Simulation summary

## carbon (C), substitutional phosphorus in a sheet, 1 in 32
DFT (PBEsol) results
remark: doubtful: the result may have an error that comes from the set-up or the analysis
max. atomic spin moment m_s: 0.052 μ_B

## Ga2BAl3N6 (P31m)
rSCAN results
calculated largest gap near E_F: 3.903 eV
calculated energy separation between the highest filled and lowest empty states: 3.903 eV